Simulation summary

Formula & Space group & Case & Method & Remark & Result \\
\hline
Pd$_{5}$ZrTe & P4/mmm, #123 & - & DFT-r2SCAN & - & magnetic moment per atom 0.00 μB/atom \\
orthorhombic CrErO$_{3}$ & - & (121) face & HSE06, as a correction to r2SCAN+U+rVV10 & about 0.4 eV less on a face of like energy; 4f levels left out & IP (HSE06) 6.85 eV; depth of the HSE06 conduction band edge below the vacuum level at the most stable surface 2.41 eV \\
Co7Al3 & C2/m & - & DFT-r2SCAN & - & rms Fermi velocity 5.06 10⁵ m/s; ω$_{p}$ (E ∥ a) 5.22 eV; b-axis plasma frequency 5.92 eV; ω$_{p}$ (E ∥ c) 5.12 eV \\
ZnZr8N4 & I4/m & dilute Mn solute & DFT-r2SCAN & - & dilute heat of solution of Mn -0.08 eV; Mn solution enthalpy at saturation 0.06 eV; change in supercell volume due to one Mn atom 1.8 Å^3 \\
RhBi$_{31}$O$_{32}$Se$_{16}$ & P4mm, #99 & - & DFT-r2SCAN & - & maximum local magnetic moment 2.16 μB; saturation magnetization 0.00 T; FM stabilisation energy against the most favourable competing order -5 meV per magnetic atom \\
Al$_{5}$Rh$_{2}$ & P6$_{3}$/mmc, #194 & neutral missing Al atom (VAl) & DFT-r2SCAN & - & net magnetic moment of the vacancy supercell relative to the pristine supercell 0.00 μB \\
Gd2Hg & I4/mmm & - & DFT-r2SCAN & - & D$_{calc}$ 9.98 g cm⁻³; energy above the convex hull of competing phases -49 meV atom⁻¹; E$_{coh}$ 3.25 eV atom⁻¹; N(E$_{F}$) 0.59 per eV per atom \\
PdNi$_{2}$Se$_{2}$ & I4/mmm, #139 & - & DFT-r2SCAN & - & shear modulus G 41 GPa; Young's modulus 110 GPa \\